- SrCa8Bi6 [R-3]: PET-OMAD-S (machine-learned potential) formation enthalpy -0.9 eV per atom